First-principles data

| formula | functional | remark | thermochemical threshold at 0 K [eV] |
|---|---|---|---|
| CO⁺ + Mo⁻ ion-pair channel in gas-phase electron–Mo(CO) collisions | ωB97M-V//ωB97X-D3(BJ) | not checked against measurements | 13.87 |
| gas-phase negative ion formation via e⁻ + CFCl₂ → CFCl + Cl⁻ | CCSD(T)//ωB97X-D3(BJ) | not checked against measurements | -1.10 |
| gas-phase dissociative attachment (e + AlCl(NiPr₂) → NiPr₂ + AlCl⁻) | r²SCAN-D4//ωB97X-D3(BJ) | not checked against measurements | 1.63 |
| gas-phase dissociative electron attachment e⁻ + SiMe2(OH) → SiMe2 + OH⁻ | B2GP-PLYP-D3(BJ)//ωB97X-D3(BJ) | not checked against measurements | 2.61 |